Computed values

Formula & Symmetry & Case & Functional & Remark & Result & measured \\
\hline
C(111) surface & Fd-3m & d_slab = 6.2 Å, hydrogen termination & PBEsol & - & distance between the film's outermost nuclei other than H 4.576 Å; shortest distance between two atoms other than H 1.529 Å & - \\
Al3InN2As2 & P3m1 & - & LAK & doubtful: it includes the strain energy of another functional's geometry & energy of mixing from Al2NAs and In2NAs in the P3m1 structure -34.45 meV/atom & - \\
delta′-NbN(10-10) surface & P63/mmc & t_film = 5.1 Å & r2SCAN & - & work function 3.6 eV & NbN (phase not stated): work function 3.92 eV \\
4H-Ge & P63/mmc & - & HSEsol & - & theoretical widest gap near the Fermi level 0.580 eV; theoretical gap between filled and empty levels 0.580 eV & - \\
FeMoCsP2(100) surface & I-4m2 & t_film = 3.9 Å & PBE & doubtful & ionization potential 3.7 eV & - \\
ordered W0.5Mo0.5Ge2(110) surface & Cmme & t_film = 6.1 Å & PBE & doubtful: it includes the strain energy of another functional's geometry & surface energy 1.6 J/m² & - \\
PdTa2S6 & C2/m & two-dimensional structure, number of layers: 2 & LDA & - & work function 5.8 eV & - \\
Zn3Hg2MgO6(100) surface & C2 & t_film = 5.1 Å & PBE & - & ionization potential 6.0 eV & - \\
AlSc2YN4 & Pmmm & - & LDA & - & shear modulus (Hill average) 146.6 GPa; Young's modulus (Hill average) 358.9 GPa; highest zone-centre vibration of the computed cell 650.5 cm⁻¹; Poisson's ratio (Hill average) 0.224; longitudinal speed of sound in a polycrystal 9.170 km/s; transverse speed of sound in a polycrystal 5.468 km/s & - \\
ordered Hf0.5Zr0.5O2(001) surface & P21/c & t_film = 8.0 Å & PBE & - & ionization potential 6.3 eV & - \\
ordered PbS0.5Te0.5 & R-3m & - & PBE0@PBE & - & theoretical widest gap near the Fermi level 1.628 eV; theoretical gap between filled and empty levels 1.628 eV & - \\
La4AsN3 & Pm-3m & - & MACE-MPA-0 (machine-learned potential) & - & elastic Debye temperature 349.0 K & - \\
ordered AlP0.5As0.5 & Pm & sulfur substitutional on phosphorus (site 1 of 3), 16.7% S doping & PBE & doubtful & net spin moment of the cell 0.354 μB; largest spin moment on one atom 0.013 μB & - \\
AlB2P2As & Cm & germanium substitutional on phosphorus (4-fold site), biaxially strained by +3% in the ordered crystal's own (10-10) plane, 1 out of 8 & PBEsol & - & density of states within about 0.4 eV of the Fermi level 0.185 states/eV per atom & - \\
3R-WS2 & R3m & - & vdW-DF & - & mean electron mass 0.50 electron masses & - \\
Al2CoIr(110) surface & Fm-3m & t_film = 8.3 Å & RPBE & - & theoretical band gap 0.0 eV & - \\